Simulation summary

Compound & Case & Method & Remark & Result \\
\hline
oxygen vacancy in amorphous In–Ga–Zn–O (In:Ga:Zn = 2:1:3) & averaged across sites & r²SCAN + transition-state theory & a learned potential made the glass; not checked against measurements & log10 of the lowest-barrier hop's rate per second (charge +2, the vacancy moves, at 100 °C) 6.1; log10 of the lowest-barrier hop's rate per second (charge +2, the vacancy moves, at 250 °C) 8.1; log10 of the lowest-barrier hop's rate per second (charge +2, the vacancy moves, at 400 °C) 9.2 \\
methylated amorphous SiO₂ as a model for SiOCH, with 2.8 Si–CH₃ nm⁻² and 1.4 OH nm⁻² & reaction O-H* + SiH2I2 → O-SiH2I* + HI at a full inhibitor layer of (dimethylamino)trimethylsilane (bound by SiMe3(NMe2) + H* → SiC3H9* + C2H7N; 0.7 per nm²), simulation cell cross-section 1.45 nm² & ωB97M-V//r²SCAN+rVV10 & not checked against measurements; one patch of a glass that a learned potential made; the slab may have a lower form & transition-state energy (relative to the separated reactants) 0.78 eV; activation barrier (from the adsorbed state) 1.42 eV; shift of the transition-state energy by the inhibitor (inhibited less uninhibited surface, each at its best site) 0.52 eV; reaction energy (from the separated reactants to the adsorbed products) -0.31 eV; reaction energy (from the separated reactants to the separated products) 0.02 eV \\
gas-phase dissociative ionization e⁻ + BCl2(StBu) → BCl(StBu)⁺ + Cl + 2 e⁻ & - & B2GP-PLYP-D3(BJ)//ωB97X-D3(BJ) & not checked against measurements & thermochemical threshold energy at 0 K 11.27 eV \\
free-standing 2H-WSe₂ monolayer with Cu at the W site & - & rev-vdW-DF2 & not checked against measurements & formation energy when neutral (from fcc Cu and bcc W) 4.51 eV \\
an O vacancy with added 2 H near the interface of amorphous HfO2 on amorphous InGa3Zn2O8 & 1.4 Å into the amorphous InGa3Zn2O8 from interface 1 & HSE & one site in one model; the passivant doesn't stay bonded at the defect & net spin moment (charge state +3) 1 μB; largest Hirshfeld spin of one atom, on Ga (charge state +3) 0.30 μB \\
an O vacancy in a stack of amorphous SiO2 between Ru(0001) electrodes with 1.1 more O per nm² & 3.8 Å from the electrode's outer plane at interface 2, in the amorphous SiO2, at a site bonded to 2 Si, 10.5×10¹³ per cm² & r²SCAN & one site in one model & number of Bader electrons that the electrode gains from the defect 0.01; shortest distance across the vacancy, Si-Si 2.51 Å \\
the gas-phase reaction MoF6 + Si(NH2)(OSiH3)3 → Mo(NHSi(OSiH3)3)F5 + HF & second reactant: a molecular model of an amino group on oxide; surface modeled: silicon oxynitride & r²SCAN-D4//ωB97X-D3(BJ) & not checked against measurements & reaction enthalpy at 298 K 31.2 kJ/mol \\
two-atom system of uncharged Ti and Ni in free space & most stable electronic state found, E = 0 for the dissociated atoms & scalar-relativistic CCSD(T) & not checked against measurements; less sure, as one determinant describes the pair poorly & interaction energy (1.8 Å apart) -0.978 eV \\